DFT results

Within r2SCAN meta-GGA, a slab model of the (110) surface of AgCuHfIn (approximately 14 Å thick, with Li on the outermost Ag sites) is found to have a work function Φ of 3.8 eV.

An O substitutional on C in cubic C6Mn23 [Fm-3m] (1 in every 6 substituted) was studied in GAM (remark: doubtful), where its DOS near EF (about ±0.4 eV) equals 0.894 states/eV per atom, its spin polarisation near the Fermi level equals 10.21 %, its total spin magnetic moment of the cell equals 18.78 μB and its maximum site-projected spin moment equals 3.082 μB.

Within r2SCAN meta-GGA, a (0 1 0)-oriented orthorhombic ordered Mg0.5Zn0.5O surface [Pmc21] (5.6 Å thick film) is found to have a calculated energy band gap of 2.5 eV. Experimentally, Mg0.5Zn0.5O (alloy) has a band gap of 4.5 eV (film).

As substituting for Sb in Ga4SnSb2Se [I-42m] (1 in 10) was studied in DFT (PBEsol), where its calculated HOMO-LUMO gap equals 0.000 eV.

A neutral missing S atom (site 1 of 4) in orthorhombic MoNbS8Zr2 [Imm2] (24-atom simulation cell, with respect to the elemental phases) was studied in r2SCAN+SOC (remark: doubtful: it includes the strain energy of another functional's geometry), where its E_f equals 2.8 eV.

Within optB88-vdW, a (1 1 0)-oriented tetragonal ordered Hf0.5Zr0.5Si surface [P4/mmm] (13.3 Å thick film) is found to have a work function Φ of 4.7 eV.

A Se substitutional on Te in hexagonal HNa3Te [P63/mmc] (1 in every 6 substituted) was studied in PET-OMat-S (machine-learned potential), where its energy of substitution equals -0.1 eV.

Sb substituting for Bi (6-fold site) in Li4Ba3Bi4 [C2/m] (1 in 12) was studied in HSE03, where its DOS near EF (about ±0.4 eV) equals 0.134 states/eV per atom.